First-principles data

r2SCAN+rVV10 run on MnIr(110) on Cu(110) finished: work of separation = 3.62 J/m², shortest distance across = 2.39 Å, contact potential = 0.338 eV
r2SCAN+rVV10 with HSE06 band edges run on InF₃(0001) with a PdHg(101) overlayer (remark: this method failed a lab check: a barrier's change between two metals on one substrate) finished: electron barrier = 1.71 eV, hole barrier = 4.73 eV
r2SCAN run on C2 Hf3 Si1 [No. 194] finished: formation energy = -1.0 eV/atom
r2SCAN+rVV10 run on tetragonal GeO₂(100) on hexagonal CdSe(101̄0) finished: work of separation = 0.325 J/m², shortest distance across = 3.04 Å, interface dipole = 0.500 eV
r2SCAN+rVV10 with HSE06 band edges run on GaS(0001) deposited on Si(110) finished: valence offset (film less substrate) = -0.787 eV, conduction offset (film less substrate) = 0.375 eV
r2SCAN+rVV10 with HSE06 band edges run on BaTe(100) deposited on Sc₂O₃(100) finished: valence offset (film less substrate) = 2.40 eV, conduction offset (film less substrate) = -1.24 eV
r2SCAN+rVV10 run on NaCl(100) on NaInS₂(101̄4) finished: work of separation = 0.595 J/m², shortest distance across = 2.78 Å, interface dipole = -0.425 eV
r2SCAN+rVV10 with HSE06 band edges run on CaCN₂(011̄2) deposited on Sb₂S₃(100) finished: valence offset (film less substrate) = -0.277 eV, conduction offset (film less substrate) = 2.79 eV
r2SCAN+rVV10 with HSE06 band edges run on P42/mnm TiO2(100) on P3121 Te(10-10) finished: valence offset (film less substrate) = -3.04 eV, conduction offset (film less substrate) = -0.0747 eV
r2SCAN run on Cl1 N3 Ta2 [No. 12] finished: mass that the first step takes up as Cu = 14.5 %
r2SCAN run on ZrTi3Fe4Sb4 [P-43m] finished: shear modulus = 66 GPa, Young's modulus = 164 GPa
r2SCAN+rVV10 with HSE06 band edges run on rhombohedral CuAlO₂(011̄2) with an Ag₃Sn(001) overlayer (remark: this method failed a lab check: a barrier's change between two metals on one substrate) finished: electron barrier = 1.62 eV, hole barrier = 1.88 eV